trigonal LuF3(11-20) in P-3m1, 7.7 Å thick / r2SCAN meta-GGA / specific surface energy: 0.6 J/m²